Q: What does r2SCAN+rVV10 give for NbNi2TeSe2 (#11)?
A: The energy cost of exfoliation per unit area (ΔE_exf) is 22.1 meV/Å^2, the E_exf is 69 meV/atom, the exfoliation energy from a more stable stacking is 24.2 meV/Å^2, the monolayer density of states at the Fermi level is 0.28 per eV per atom and the monolayer work function is 4.98 eV.

Q: What does r2SCAN+rVV10 give for NiVSe4 (Cm)?
A: The energy cost of exfoliation per unit area (ΔE_exf) is 23.7 meV/Å^2, the E_exf is 83 meV/atom, the monolayer density of states at the Fermi level is 0.28 per eV per atom, the monolayer work function is 5.46 eV and the net magnetic moment of the monolayer is 1.34 μB per formula unit.

Q: What does r2SCAN+rVV10 give for Zr3Se2 (#139)?
A: The energy cost of exfoliation per unit area (ΔE_exf) is 32.9 meV/Å^2, the E_exf is 86 meV/atom, the monolayer density of states at the Fermi level is 0.28 per eV per atom, the monolayer work function is 4.03 eV and the out-of-plane distance between a layer's outermost nuclei is 5.69 Å.

Q: What does r2SCAN+rVV10 give for MnNbS5 (P21/m)?
A: The energy cost of exfoliation per unit area (ΔE_exf) is 22.0 meV/Å^2, the E_exf is 53 meV/atom, the monolayer density of states at the Fermi level is 0.36 per eV per atom, the monolayer work function is 4.87 eV and the out-of-plane distance between a layer's outermost nuclei is 7.31 Å.

Task: estimate the r2SCAN+rVV10 result for Ag2PtBr8 (#12).
Answer: energy cost of exfoliation per unit area (ΔE_exf) 10.5 meV/Å^2, E_exf 65 meV/atom and exfoliation energy from a more stable stacking 10.7 meV/Å^2

Task: estimate the r2SCAN+rVV10 result for FeOs2O8 (#147).
Answer: energy cost of exfoliation per unit area (ΔE_exf) 22.5 meV/Å^2, E_exf 47 meV/atom, monolayer density of states at the Fermi level 0.36 per eV per atom and monolayer work function 6.14 eV

Q: What does r2SCAN+rVV10 give for In2HfI4Cl2 (#12)?
A: The energy cost of exfoliation per unit area (ΔE_exf) is 13.5 meV/Å^2, the E_exf is 75 meV/atom and the exfoliation energy from a more stable stacking is 14.0 meV/Å^2.

Task: estimate the r2SCAN+rVV10 result for Sr6IrPd (#12).
Answer: energy cost of exfoliation per unit area (ΔE_exf) 40.6 meV/Å^2, E_exf 266 meV/atom, monolayer density of states at the Fermi level 0.32 per eV per atom, monolayer work function 2.48 eV and out-of-plane distance between a layer's outermost nuclei 3.91 Å

Q: What does r2SCAN+rVV10 give for HfVSe4 (#12)?
A: The energy cost of exfoliation per unit area (ΔE_exf) is 20.8 meV/Å^2, the E_exf is 78 meV/atom, the exfoliation energy from a more stable stacking is 21.4 meV/Å^2, the monolayer density of states at the Fermi level is 0.22 per eV per atom and the monolayer work function is 5.79 eV.

Task: estimate the r2SCAN+rVV10 result for Rh2TiTe3 (P21/m).
Answer: energy cost of exfoliation per unit area (ΔE_exf) 29.0 meV/Å^2, E_exf 106 meV/atom, monolayer density of states at the Fermi level 0.65 per eV per atom, monolayer work function 4.58 eV and out-of-plane distance between a layer's outermost nuclei 4.00 Å

Q: What does r2SCAN+rVV10 give for PtIrS4 (#12)?
A: The energy cost of exfoliation per unit area (ΔE_exf) is 41.1 meV/Å^2, the E_exf is 149 meV/atom, the exfoliation energy from a more stable stacking is 41.9 meV/Å^2, the monolayer density of states at the Fermi level is 0.52 per eV per atom and the monolayer work function is 6.24 eV.

Task: estimate the r2SCAN+rVV10 result for IrNb3S8 (#15).
Answer: energy cost of exfoliation per unit area (ΔE_exf) 23.1 meV/Å^2, E_exf 75 meV/atom, monolayer density of states at the Fermi level 0.32 per eV per atom, monolayer work function 5.43 eV and out-of-plane distance between a layer's outermost nuclei 3.32 Å

Task: estimate the r2SCAN+rVV10 result for U2O3Br4 (#12).
Answer: energy cost of exfoliation per unit area (ΔE_exf) 11.3 meV/Å^2, E_exf 39 meV/atom and monolayer ionization potential 7.12 eV

Q: What does r2SCAN+U+rVV10 give for CoWTeO6 (#18)?
A: The energy cost of exfoliation per unit area (ΔE_exf) is 37.3 meV/Å^2, the E_exf is 55 meV/atom and the monolayer ionization potential is 7.86 eV.

Task: estimate the r2SCAN+rVV10 result for Ca2Al2Se5 (P-3m1).
Answer: energy cost of exfoliation per unit area (ΔE_exf) 14.7 meV/Å^2, E_exf 23 meV/atom, monolayer ionization potential 5.34 eV, E_vac − E_CBM (monolayer) 3.87 eV and out-of-plane distance between a layer's outermost nuclei 13.39 Å

Task: estimate the r2SCAN+rVV10 result for PbO (lead(II) oxide) (#57).
Answer: energy cost of exfoliation per unit area (ΔE_exf) 22.4 meV/Å^2, E_exf 73 meV/atom and monolayer ionization potential 5.07 eV

Task: estimate the r2SCAN+rVV10 result for LiUBr4 (#12).
Answer: energy cost of exfoliation per unit area (ΔE_exf) 10.6 meV/Å^2, E_exf 52 meV/atom, exfoliation energy from a more stable stacking 11.2 meV/Å^2 and monolayer ionization potential 4.81 eV

Q: What does r2SCAN+rVV10 give for C10H11NO8Zn (P21)?
A: The energy cost of exfoliation per unit area (ΔE_exf) is 56.6 meV/Å^2, the E_exf is 43 meV/atom, the interlayer binding energy without relaxation of the isolated layer is 77.9 meV/Å^2 and the monolayer ionization potential is 6.94 eV.

Task: estimate the r2SCAN+rVV10 result for Cu2ZrSe3 (P21/m).
Answer: energy cost of exfoliation per unit area (ΔE_exf) 18.4 meV/Å^2, E_exf 64 meV/atom, monolayer ionization potential 5.06 eV and E_vac − E_CBM (monolayer) 4.51 eV

Q: What does r2SCAN+rVV10 give for BaSrPd (#156)?
A: The energy cost of exfoliation per unit area (ΔE_exf) is 37.2 meV/Å^2, the E_exf is 213 meV/atom, the exfoliation energy from a more stable stacking is 38.1 meV/Å^2, the monolayer density of states at the Fermi level is 0.95 per eV per atom and the vacuum level difference between the two sides of the monolayer is 0.19 eV.

Q: What does r2SCAN+rVV10 give for Mn3CrTe8 (#166)?
A: The energy cost of exfoliation per unit area (ΔE_exf) is 22.0 meV/Å^2, the E_exf is 93 meV/atom, the exfoliation energy from a more stable stacking is 23.8 meV/Å^2, the monolayer density of states at the Fermi level is 0.22 per eV per atom and the monolayer work function is 5.04 eV.

Q: What does r2SCAN+rVV10 give for Sr2AuAl (#160)?
A: The energy cost of exfoliation per unit area (ΔE_exf) is 36.3 meV/Å^2, the E_exf is 160 meV/atom, the monolayer density of states at the Fermi level is 0.37 per eV per atom, the monolayer work function is 2.63 eV and the out-of-plane distance between a layer's outermost nuclei is 3.97 Å.

Q: What does r2SCAN+rVV10 give for SiTe2 (silicon ditelluride) (#14)?
A: The energy cost of exfoliation per unit area (ΔE_exf) is 15.1 meV/Å^2, the E_exf is 77 meV/atom and the monolayer ionization potential is 5.32 eV.

Q: What does r2SCAN+rVV10 give for C6H5Ag2BrO5S (#14)?
A: The energy cost of exfoliation per unit area (ΔE_exf) is 22.4 meV/Å^2, the E_exf is 28 meV/atom, the interlayer binding energy without relaxation of the isolated layer is 27.3 meV/Å^2 and the monolayer ionization potential is 5.29 eV.

Task: estimate the r2SCAN+rVV10 result for PdV2Se4S2 (#12).
Answer: energy cost of exfoliation per unit area (ΔE_exf) 25.7 meV/Å^2, E_exf 83 meV/atom, monolayer density of states at the Fermi level 0.25 per eV per atom, valence–conduction band overlap in the monolayer 0.42 eV and monolayer work function 5.47 eV

Task: estimate the r2SCAN+rVV10 result for Ba8Pt3S (#166).
Answer: energy cost of exfoliation per unit area (ΔE_exf) 35.1 meV/Å^2, E_exf 211 meV/atom, exfoliation energy from a more stable stacking 35.6 meV/Å^2, monolayer density of states at the Fermi level 0.62 per eV per atom and monolayer work function 2.79 eV

Task: estimate the r2SCAN+rVV10 result for Nb7Te12 (#12).
Answer: energy cost of exfoliation per unit area (ΔE_exf) 26.0 meV/Å^2, E_exf 49 meV/atom, exfoliation energy from a more stable stacking 26.6 meV/Å^2, monolayer density of states at the Fermi level 0.53 per eV per atom and monolayer work function 5.30 eV

Q: What does r2SCAN+rVV10 give for PbAt2 (#166)?
A: The energy cost of exfoliation per unit area (ΔE_exf) is 13.0 meV/Å^2, the E_exf is 80 meV/atom and the exfoliation energy from a more stable stacking is 13.4 meV/Å^2.

Q: What does r2SCAN+rVV10 give for Tl2Te2O5 (#14)?
A: The energy cost of exfoliation per unit area (ΔE_exf) is 21.7 meV/Å^2, the E_exf is 61 meV/atom, the monolayer ionization potential is 5.55 eV and the E_vac − E_CBM (monolayer) is 1.93 eV.

Q: What does r2SCAN+rVV10 give for PaHS2 (R3m)?
A: The energy cost of exfoliation per unit area (ΔE_exf) is 17.7 meV/Å^2, the E_exf is 55 meV/atom and the monolayer ionization potential is 7.36 eV.

Q: What does r2SCAN+rVV10 give for GaS (gallium(II) sulfide) (#194)?
A: The energy cost of exfoliation per unit area (ΔE_exf) is 15.2 meV/Å^2, the E_exf is 42 meV/atom, the monolayer ionization potential is 6.49 eV and the E_vac − E_CBM (monolayer) is 3.69 eV.

Q: What does r2SCAN+rVV10 give for MoO2F2 (molybdenum difluoride dioxide) (#26) (remark: The exfoliation energy lies outside the usual range, so it may be wrong)?
A: The energy cost of exfoliation per unit area (ΔE_exf) is 3.3 meV/Å^2, the E_exf is 10 meV/atom, the monolayer ionization potential is 9.30 eV and the E_vac − E_CBM (monolayer) is 6.26 eV.